Calculated properties

With r2SCAN+SOC, we obtain for the (11-20) facet of In2TaTi3C2 [#156] (6.2 Å thick film) a work function of 3.60 eV.

Calculations on the (1 1 0) facet of Cu8Ir [#139] (10.8 Å thick film) with rMS-RPBEl yield a work function of 4.33 eV.